Computed values

DD-PBE0 run on O interstitial in 10:1:1 (In:Ga:Zn) amorphous In-Ga-Zn oxide, at a site where it rests at charge 0 as a peroxide ion, with O bonded to In at 2.13 Å, In at 2.20 Å, and O bonded to In at 2.14 Å, In at 2.29 Å, In at 2.47 Å, Fermi level at the conduction band minimum, against ½O2 (remark: a learned potential made the glass; not checked against measurements, and a related check on crystals missed; one site in one model) finished: defect formation energy, q = 0 = 1.08 eV, defect formation energy, q = -2 = -1.04 eV
DFT-r2SCAN run on 4H-silicon carbide (P63mc), point defect La_{C}, Wyckoff 2b site, 4-fold coordinated by Si, mean neighbour distance 1.88 Å (remark: this charge state isn't settled) finished: La–Si nearest-neighbour bond length for charge +1 = 2.61 Å, Δr(La) from the lattice site, q = +1 = 0.67 Å